Simulation summary

At the transition-state theory on RPBE//r2SCAN+rVV10 level, the etch step (*NH)Si(CH3)3 + H2O(g) → *NH2 + Si(CH3)3(OH)(g) (H2O breaking the last Si-N back bond) on (101)-oriented α-cristobalite SiO₂ with 4.9 single surface silanol groups per square nanometer (supercell cross-section 1.63 nm²) (remark: r2SCAN+rVV10 missed its lab check on barriers; a lower path may exist) shows a base-10 logarithm of the reaction rate in s⁻¹ per unoccupied site, starting from the gaseous reactant at 1 Torr and 25 °C of -19.2, a base-10 logarithm of the reaction rate in s⁻¹ per unoccupied site, starting from the gaseous reactant at 1 Torr and 250 °C of -10.7, a base-10 logarithm of the reaction rate in s⁻¹ per unoccupied site, starting from the gaseous reactant at 1 Torr and 600 °C of -6.1 and a log₁₀[k(25 °C)/s⁻¹] for reaction from the adsorbed complex of -11.5.